Calculated properties

1. Ti adsorbed on free-standing single-layer 2H-MoTe2: rev-vdW-DF2 (remark: the same atoms are lower as another defect; not checked against measurements) formation energy when neutral (from hcp Ti) 3.35 eV
2. pristine Cu(111), reaction HfCp2Cl2 → C10H9Cl2Hf* + H* (by C-H scission; HfCp2Cl2 = dichlorobis(cyclopentadienyl)hafnium), 0.88 nm² supercell: rev-vdW-DF2//r2SCAN+rVV10 (remark: not checked against measurements) reaction energy (from the separated reactants to the adsorbed products) -0.19 eV
3. Zr3O in R-3c, #167: r2SCAN + Boltzmann transport with electron-phonon scattering (remark: this method missed its lab check on Hall coefficients for a constant mean free path; so anisotropic that a polycrystal's value can lie far from the mean) ordinary weak-field Hall coefficient at 295 K (negative if electron-like) (field along a) -7.04 ×10⁻¹⁰ m³/C, ordinary weak-field Hall coefficient at 295 K (negative if electron-like) (field along c) 1.79 ×10⁻¹⁰ m³/C, ordinary weak-field Hall coefficient at 295 K (negative if electron-like) (averaged over directions) -4.10 ×10⁻¹⁰ m³/C, phonon-limited Hall mobility at 295 K (from the means over directions) 7.3 cm²/(V s)
4. free-standing InSe monolayer with B at the In site: r2SCAN+rVV10 + spin-orbit coupling (remark: such values missed their lab check) transition level above valence band (+2/+1) -0.57 eV, transition level below conduction band (+2/+1) 2.62 eV, transition level relative to the vacuum level (+2/+1) -6.81 eV, transition level above valence band (+1/0) -0.12 eV, transition level below conduction band (+1/0) 2.17 eV, transition level relative to the vacuum level (+1/0) -6.36 eV
5. isolated system of one neutral zirconium atom and one neutral barium atom, lowest-energy state found, with respect to the isolated atoms: scalar-relativistic CCSD(T) (remark: not checked against measurements) interaction energy (0.8 Å apart) 643.7 eV, interaction energy (0.9 Å apart) 416.8 eV, interaction energy (1 Å apart) 278.9 eV, interaction energy (1.1 Å apart) 189.6 eV, interaction energy (1.2 Å apart) 129.4 eV, interaction energy (1.3 Å apart) 89.20 eV
6. amorphous phase of In-Ga-Zn-O with 3:1:2 cation stoichiometry, Zn atom (bonded to 4 O; 2.38 Å from the defect) at interstitial H (charge -1; as a hydroxyl; nearest metals Zn at 2.4 Å, Zn at 2.4 Å, Zn at 2.6 Å, In at 2.6 Å and In at 2.7 Å): r²SCAN (remark: such values missed their lab check; a learned potential made the glass; it may ionize in a larger cell; metals trap two of the electrons, and in HSE06 such forms are almost never as stable as charge +1) quadrupole coupling C_Q of ⁶⁷Zn 11.1 MHz, field-gradient asymmetry η 0.75
7. ceria (CeO2) in Fm-3m, Al on Ce's site, with the pure elements as reservoirs: HSE (remark: a hybrid suits this metal reservoir poorly; not checked against measurements) formation energy with Fermi level in mid gap 6.06 eV, most stable charge with Fermi level in mid gap -1 e, formation energy with Fermi level at valence band top (charge +3) 2.11 eV, formation energy with Fermi level at valence band top (charge +2) 3.02 eV, formation energy with Fermi level at valence band top (charge +1) 4.35 eV, formation energy with Fermi level at valence band top (charge -1) 7.88 eV
8. SiH(ads) on Rh(211), surface cell area 1.07 nm²: rev-vdW-DF2 mean formation energy per adsorbate (0.9 per nm², against SiH4(g) and H2(g)) -2.67 eV, mean formation energy per adsorbate (3.7 per nm², against SiH4(g) and H2(g)) -2.58 eV, mean formation energy per adsorbate (5.6 per nm², against SiH4(g) and H2(g)) -2.39 eV, mean formation energy per adsorbate (7.5 per nm², against SiH4(g) and H2(g)) -2.21 eV, mean formation energy per adsorbate (9.4 per nm², against SiH4(g) and H2(g)) -2.10 eV, mean formation energy per adsorbate (11.2 per nm², against SiH4(g) and H2(g)) -1.97 eV
9. pristine Pt(111), trichloro(cyclopentadienyl)hafnium adsorbed, at a gas pressure of 10 Pa, in a 1.07 nm² simulation cell: transition-state theory on optB88-vdW//r2SCAN+rVV10 (remark: not checked against measurements; its electronic state is in doubt) log10 of the equilibrium fractional coverage by the intact molecule, ignoring reactions (250 °C) -0.9
10. silicon (100) (clean p(2×2) asymmetric-dimer starting surface, HF uptake 1.7 nm⁻²), recoil ejection of H from the surface, H recoil perpendicular to and away from the surface, site 0.07 Å below the outermost atom, 1 H–Si surface bond, cell area 1.18 nm², 0 K: r2SCAN molecular dynamics (remark: this method missed its lab check on differences between elements' cohesive energies; from the kinematics of one elastic head-on hit from behind, so not a sputtering threshold) minimum He ion energy to give the threshold recoil 5.58 eV, minimum Ne ion energy to give the threshold recoil 19.8 eV, minimum Ar ion energy to give the threshold recoil 37.3 eV, minimum Kr ion energy to give the threshold recoil 76.3 eV, minimum Xe ion energy to give the threshold recoil 119 eV, minimum electron energy to give the threshold recoil 1.65 keV
11. Ir(111) with a quarter monolayer of O adsorbed at fcc hollows in a (2×2) pattern, B atom (bonded to 3 F, and to O of the surface) of intact adsorbed BF3, adsorbed at an areal density of 0.98/nm²: r2SCAN ΔSCF on r2SCAN+rVV10 geometries (remark: not checked against measurements; a bond of the surface opens) core-level B 1s binding-energy shift (relative to B bonded to 3 F in gaseous BF3, after adding the adsorbate-free surface's work function) -4.80 eV, initial-state part of the B 1s shift (relative to B bonded to 3 F in gaseous BF3, after adding the adsorbate-free surface's work function) -1.29 eV, final-state (screening) part of the B 1s shift (relative to B bonded to 3 F in gaseous BF3, after adding the adsorbate-free surface's work function) -3.51 eV
12. YRhGe in Pnma, r2SCAN structure, axes b < a < c: HSE mean Fermi velocity 4.79 ×10⁵ m/s
13. binding of the C3H3N2⁻ anion to [Zn(H2O)6]²⁺ yielding [Zn(C3H4N2)(OH)(H2O)3]⁺ + 2 H2O in water, ligand, in any protonation state: pyrazole: ωB97M-V/SMD//B3LYP-D4 with 12 explicit outer waters (remark: this method missed its lab check; the method's mean absolute error on like measurements is 1.8 log units) log10 of the binding constant at 25 °C 8.8, standard Gibbs energy of reaction at 25 °C -50.3 kJ/mol
14. reaction RhS2(g) + e⁻ → RhS⁺(g) + S⁻(g) + e⁻: B2GP-PLYP-D3(BJ)//ωB97X-D3(BJ) (remark: not checked against measurements; a ground state's spin is unsure; a species has a lower, rearranged form) thermochemical threshold energy at 0 K 9.94 eV
15. homogeneous gas-phase silylation step In(CH3)3 + SiHCl3 → In(SiCl3)(CH3)2 + CH4: ωB97M-V//ωB97X-D3(BJ) (remark: not checked against measurements) reaction enthalpy at 298 K -57.9 kJ/mol, Gibbs energy of reaction at 100 °C and 1 bar -45.9 kJ/mol, Gibbs energy of reaction at 200 °C and 1 bar -41.8 kJ/mol, Gibbs energy of reaction at 300 °C and 1 bar -37.5 kJ/mol, Gibbs energy of reaction at 400 °C and 1 bar -32.9 kJ/mol
16. an O dangling bond (backed by two Al) near the interface of amorphous Al2O3 on monolayer MoS2, 1.7 Å into the amorphous Al2O3 from interface 1: HISS (remark: one site in one model; shallow levels aren't counted) stable charge with the Fermi level at the VBM of monolayer MoS2 0.00 e, stable charge with the Fermi level at the CBM of monolayer MoS2 -1 e
17. wurtzite-type AlN with gadolinium substituted on 16.7% of the cation sites, (0001) layer under equibiaxial strain of +1%, one Al40Gd8N48 special quasi-random cell, domain-wall-free polarity inversion through the h-BN-like layered structure: r2SCAN+rVV10 (remark: this method missed its lab check; real films switch at far lower fields) intrinsic coercive field from the path's steepest slope (forward) 31.6 MV/cm, intrinsic coercive field from the path's steepest slope (backward) 31.0 MV/cm
18. OH-bearing a-SiO2 + 4.1 HF(ads)/nm² in a rearranged geometry, 1.45 nm² surface cell: rev-vdW-DF2//r2SCAN+rVV10 (remark: a rebuilt layer, which a real surface needn't reach; one patch of a glass that a learned potential made) shift of the vacuum level from the unmodified surface (against the potential deep in the slab) 0.24 eV
19. adsorbed cyclic CH2CH2CH2CH2CH on the Al3Sc(111) surface exposing both Al and Sc: optB88-vdW//rev-vdW-DF2 (remark: the same calculation in rev-vdW-DF2 missed its lab check) formation energy (against CH4(g) and H2(g)) 3.52 eV
20. Mo(110) with one threefold-site O atom per two top-layer Mo atoms (2×1 periodicity), C atom (in C5MoO5; bonded to O and Mo, and to Mo of the surface) of reacted Mo(CO)6 (split into C5MoO5 (on Mo and O) and CO (on Mo)), adsorbed at an areal density of 0.89/nm²: PBEsol ΔSCF on r2SCAN+rVV10 geometries (remark: not checked against measurements; other products may be lower) core-level C 1s binding-energy shift (relative to C bonded to O and Mo in gaseous hexacarbonylmolybdenum, after adding the adsorbate-free surface's work function) -2.50 eV
21. isolated system of one neutral molybdenum atom and one neutral mercury atom, lowest-energy electronic solution found: scalar-relativistic r2SCAN energy of the next electron configuration found above the lowest (0.9 Å apart) 0.06 eV, energy of the next electron configuration found above the lowest (1 Å apart) 0.14 eV, energy of the next electron configuration found above the lowest (1.1 Å apart) 0.22 eV, energy of the next electron configuration found above the lowest (1.2 Å apart) 0.14 eV, energy of the next electron configuration found above the lowest (1.3 Å apart) 0.13 eV, energy of the next electron configuration found above the lowest (1.4 Å apart) 0.45 eV
22. low-density a-InGaZnO4 model with ρ = 4.75 g·cm⁻³, 24 Zn atoms, pristine structure from quench run 6: LAK on r2SCAN geometries (remark: such values missed their lab check; a learned potential made the glass) mean size of the quadrupole coupling C_Q of ⁶⁷Zn (over all) 27.9 MHz, mean size of the quadrupole coupling C_Q of ⁶⁷Zn (over the 4 bonded to 3 O) 49.9 MHz, mean size of the quadrupole coupling C_Q of ⁶⁷Zn (over the 18 bonded to 4 O) 23.9 MHz
23. added fluorine atom in amorphous TiN, in one cell, at the highest saddle of the easiest endless path, with nearby atoms Ti 1.94, Ti 2.05, N 2.16, Ti 2.25 Å away, without zero-point energy: r²SCAN (remark: not checked against measurements; a cell of the glass isn't fully settled; a most stable site has a host atom moved to another place, and a lower one may have been missed; for H in metallic glasses such barriers are mostly above the measured ones; a learned potential made the glass) activation energy of diffusion 3.50 eV
24. otherwise H-terminated 4H-SiC(0001) with bilayer steps, reaction C3H8(g) → CH(CH3)2* + H* (dissociative adsorption; CH(CH3)2 goes to the Si atom and H to the C atom) at an atom of a step's edge and the lower terrace's nearest (bare C and bare Si), 2.62 nm² surface cell: transition-state theory on HSE06-D3(BJ)//r2SCAN+rVV10 (remark: r2SCAN+rVV10 missed its lab check on barriers) log10 of the rate constant of crossing the barrier in s⁻¹ (from the adsorbed state, 1100 °C) 11.9
25. amorphous Ga2O3, O atom (bonded to 4 Ga; 3.82 Å from the defect) at interstitial H (charge -1; as a hydroxyl; nearest metals Ga at 2.3 Å, Ga at 2.5 Å, Ga at 2.6 Å, Ga at 2.9 Å and Ga at 3.2 Å): LAK on r2SCAN geometries (remark: such values missed their lab check; a learned potential made the glass; metals trap two of the electrons, and in HSE06 such forms are almost never as stable as charge +1; includes a lasting rearrangement of the glass) quadrupole coupling C_Q of ¹⁷O 2.59 MHz
26. first intermediate in the aqueous cleavage of the Si-O bond of Si(NHSiH3)2(OH)-OSiH3 (a cluster model of silicon oxynitride) by acid hydrolysis with H3O⁺, 3 further explicit waters, etchant at 1 mol/L, associative path; at this point: adduct: ωB97M-V/SMD//B3LYP-D4 Si-O Wiberg bond order (bond to the leaving group) 0.66, intrinsic atomic orbital charge on the central Si 1.81 e, intrinsic atomic orbital charge on the leaving O -1.02 e
27. SiH adsorbed on the (010) surface of ScSi with mixed Sc/Si termination (lattice parameters c < a < b): RPBE//rev-vdW-DF2 (remark: the same calculation in rev-vdW-DF2 missed its lab check; the program warned about an electronic state) formation energy (against SiH4(g) and H2(g)) -0.56 eV
28. amorphous phase of In-Ga-Zn-O with 2:3:1 cation stoichiometry, O atom (bonded to 1 In and 2 Ga; 3.37 Å from the defect) at an O vacancy (charge +2; the missing O was bonded to 2 Ga and 1 Zn; nearest metals Zn at 1.6 Å, Ga at 2.4 Å, Ga at 2.7 Å, Zn at 3.5 Å and Ga at 3.5 Å): r²SCAN (remark: not checked against measurements; a learned potential made the glass; without the cell's charged background, about 0.2 eV higher per unit of positive charge; with the core hole its sign may differ) initial-state O 1s binding-energy shift (relative to its element's mean in the defect-free film) -0.72 eV, initial-state O 1s binding-energy shift (relative to the same atom without the defect) 0.00 eV
29. pristine Co(0001), reaction Ru(tmm)(CO)3 → Ru(tmm)(CO)2* + CO* (Ru(tmm)(CO)3 = tricarbonyl(trimethylenemethane)ruthenium), 0.84 nm² supercell: RPBE//r2SCAN+rVV10 (remark: not checked against measurements) reaction energy (from the separated reactants to the adsorbed products) -0.33 eV
30. beta-Si3N4, defect pair of a Ge dopant on a Si site and H at an interstitial site (Ge_Si–H_i), charge -1, atom: N with 1 H at 1.01 Å and 2 Si at 1.69 Å, 1.0 Å from the defect: r²SCAN Bader charge of N (ground state) -2.04 e, change in the Bader charge of N (from the perfect crystal) 0.29 e
31. wurtzite GaN, K dopant on a Ga site (KGa), total spin moment of 1 μB in the -1 charge state and 0 μB in the -2 charge state: HSE06 + one-dimensional multiphonon theory (remark: from an extrapolated curve; other routes probably dominate; such values missed their lab check badly, and real capture can be far faster) direct multiphonon capture cross-section at 300 K (hole capture at charge -2) 2.1e-18 cm², direct multiphonon capture cross-section at 150 K (hole capture at charge -2) 1.2e-18 cm², direct multiphonon capture cross-section at 450 K (hole capture at charge -2) 5.7e-18 cm², direct multiphonon capture coefficient at 300 K (hole capture at charge -2) 2.1e-11 cm³/s, activation energy of the capture cross-section near 300 K (hole capture at charge -2) 0.05 eV
32. gallium zinc oxide (amorphous, 1 Ga per 1 Zn), O atom (neighbours Ga at 1.90 Å (which has 3 O), Zn at 1.96 Å (4 O), Zn at 1.97 Å (4 O), Zn at 2.13 Å (3 O); 2.84 Å from the defect) at an O vacancy holding one H (charge 0; as H on metal; the missing O was bonded to 2 Ga and 2 Zn; nearest metals Ga at 1.6 Å, Ga at 1.7 Å, Zn at 2.1 Å, Zn at 2.4 Å and Zn at 2.9 Å): r²SCAN (remark: a learned potential made the glass; this form is never the stable one in HSE06) net s spin on the atom (in its PAW sphere) 0.012 electrons, net p spin on the atom (in its PAW sphere) 0.070 electrons